Computed values

compound; case; method; remark; shortest bond from adsorbate Mo to surface Mo [Å]; shortest bond from adsorbate F to surface Mo [Å]; longest Mo-F bond length within the adsorbate [Å]
O-precovered Mo(321) (10.8 O per nm²) with adsorbed MoF6; 1.11 nm² surface supercell; rev-vdW-DF2; "the layer rearranges into a higher form than its reference, and a lower one may exist; it may split as it lands"; 2.70; 2.15; 2.21